Simulation summary

Within DD-PBE0 on HSE06 geometries, a defect pair of substitutional bismuth and substitutional phosphorus (Bi_Ge–P_Ge) in Ge (germanium) (at the measured lattice, charge +1, spin 1/2, about Cs symmetry, nucleus: Ge with 4 Ge at 2.44 to 2.45 Å, 10.46 Å from the atom with the most spin, mean of 2 alike) (remark: this charge is never the stable one; the isotropic part lacks core polarization) is found to have an isotropic ⁷³Ge hyperfine coupling a of -12.0 MHz and an axial ⁷³Ge hyperfine coupling b (A∥ = a + 2b) of -0.36 MHz.